optB88-vdW predicts that a neutral niobium-site vacancy (V_Nb) in Al4NbZr in F-43m (vs. pure elements, 24 atoms/cell) (remark: doubtful: it includes the strain energy of another functional's geometry) has a formation enthalpy of 2.48 eV.